Calculated properties

[PET-OMAD-S (machine-learned potential)] ordered HgSe0.8Te0.2 (P3m1), [0001] axis strained uniaxially by -1%: cell volume per atom = 29.8 Å³/atom
[RPA@r2SCAN] AlTi2C (Cmmm): enthalpy of formation = -0.23 eV per atom
[v2-sregTM] In3GaSe3S (Cm), +2% biaxial strain parallel to (100): calculated lowest direct bandgap = 0.593 eV
[PBEsol] CdY (Pm-3m), with the lattice vectors of ZnY: average nearest-neighbour interatomic distance = 3.047 angstrom, average distance from the Cd site to its 8 nearest neighbors = 3.047 angstrom